Ga substituting for Zn (site 3 of 4) in Cd4Zn4S7Se [P3m1] (1 in 12) was studied in WC, where its theoretical width of the largest electronic gap close to E_F equals 1.000 eV and its theoretical ε(lowest unoccupied) − ε(highest occupied) equals 0.000 eV. A Hg atom occupying a Ga lattice site (Hg_Ga) (next to 1 Ga and 3 Se) in Ga2In2Se3Te [P1, triclinic] (on 1 of 8 sublattice sites) was studied in r²SCAN+D3(BJ), where its theoretical width of the largest electronic gap close to E_F equals 0.727 eV and its theoretical ε(lowest unoccupied) − ε(highest occupied) equals 0.000 eV. Within PBEsol, copper(II) molybdate-III (remark: not the ground state) is found to have a theoretical width of the largest electronic gap close to E_F of 0.620 eV and a theoretical ε(lowest unoccupied) − ε(highest occupied) of 0.620 eV. A neutral missing Cs atom (v_Cs) in ordered Cs0.5Rb0.5S [Imm2, orthorhombic] (supercell of 32 atoms) was studied in LDA (remark: doubtful: the moment doesn't fit the electron count, so bands are partly filled on this k-mesh), where its theoretical width of the largest electronic gap close to E_F equals 1.587 eV and its theoretical ε(lowest unoccupied) − ε(highest occupied) equals 0.000 eV. AgNCO [R-3, rhombohedral] was studied in vdW-DF-cx, where its theoretical width of the largest electronic gap close to E_F equals 2.830 eV and its theoretical ε(lowest unoccupied) − ε(highest occupied) equals 2.830 eV. A Sn atom occupying a Co lattice site (Sn_Co) in CoAgF4 [Cmmm, orthorhombic] (on 1 of 4 sublattice sites) was studied in r²SCAN+rVV10 (remark: not the ground state), where its theoretical width of the largest electronic gap close to E_F equals 0.533 eV and its theoretical ε(lowest unoccupied) − ε(highest occupied) equals 0.000 eV. Within HSE06+D3(BJ), HfSTe [P21/m, monoclinic] is found to have a theoretical width of the largest electronic gap close to E_F of 0.310 eV and a theoretical ε(lowest unoccupied) − ε(highest occupied) of 0.310 eV. Within HSE06+D3(BJ), a neutral In vacancy (next to 1 Ga, 1 S and 2 Se) in In3GaSe2S2 [Cm] (24-atom cell) is found to have a theoretical width of the largest electronic gap close to E_F of 1.503 eV, a theoretical ε(lowest unoccupied) − ε(highest occupied) of 0.057 eV, a net spin magnetic moment per cell of 1 μB and a highest spin magnetic moment among all atomic sites of 0.270 μB. Neutral Se on the S site (Se_S) (site 1 of 2) in Ge5S2Se2Te [R3m, rhombohedral] (supercell of 40 atoms) was studied in PBEsol0+SOC, where its theoretical width of the largest electronic gap close to E_F equals 0.802 eV and its theoretical ε(lowest unoccupied) − ε(highest occupied) equals 0.802 eV. A neutral missing As atom (v_As) (next to 2 Cd and 2 Zn) in Zn3CdCsAs3 [Pmm2, orthorhombic] (supercell of 32 atoms) was studied in HSE06, where its theoretical width of the largest electronic gap close to E_F equals 0.571 eV and its theoretical ε(lowest unoccupied) − ε(highest occupied) equals 0.000 eV. Within PBEsol, LaAgMo2O8 (silver lanthanum molybdate) [I-4, tetragonal] is found to have a theoretical width of the largest electronic gap close to E_F of 2.380 eV and a theoretical ε(lowest unoccupied) − ε(highest occupied) of 2.380 eV. An Ag atom occupying a Mo lattice site (Ag_Mo) in Mo3Mg2O8 [P63mc, hexagonal] (on 1 of 6 sublattice sites) was studied in MGGAC (remark: doubtful: this method may have relaxed the cell to another structure than the given one), where its theoretical width of the largest electronic gap close to E_F equals 0.813 eV and its theoretical ε(lowest unoccupied) − ε(highest occupied) equals 0.000 eV. Within evGW0@r²SCAN, Ga2AlLi3O6 [C2/m, monoclinic] is found to have a theoretical width of the largest electronic gap close to E_F of 7.489 eV and a theoretical ε(lowest unoccupied) − ε(highest occupied) of 7.489 eV. MgHgSeTe [R3m, rhombohedral] was studied in r2SCAN, where its theoretical width of the largest electronic gap close to E_F equals 0.292 eV and its theoretical ε(lowest unoccupied) − ε(highest occupied) equals 0.292 eV. Within GW (G₀W₀@r²SCAN), a neutral missing In atom (v_In) (site 2 of 3) in ordered In0.5Al0.5N [Cm, monoclinic] (supercell of 32 atoms) is found to have a theoretical width of the largest electronic gap close to E_F of 1.339 eV and a theoretical ε(lowest unoccupied) − ε(highest occupied) of 1.339 eV. When In0.5Al0.5N (alloy, wurtzite, P63mc) is measured, the optical gap is 2.56 eV (film, sputtered on sapphire, degenerate n-type 10^20-10^21 cm-3, Burstein-Moss shifted). VCsN2 [Fd-3m, cubic] was studied in r2SCAN, where its theoretical width of the largest electronic gap close to E_F equals 0.765 eV and its theoretical ε(lowest unoccupied) − ε(highest occupied) equals 0.765 eV.